DFT results

* YScAl2O6 (space group R-3): LDA (remark: doubtful: it includes the strain energy of another functional's geometry) formation energy -3.6 eV per atom